Computed values

- W₂OF₈ in #1: r2SCAN+U+rVV10 second-order elastic constant C45 2.3 GPa, second-order elastic constant C46 2.8 GPa, second-order elastic constant C56 2.4 GPa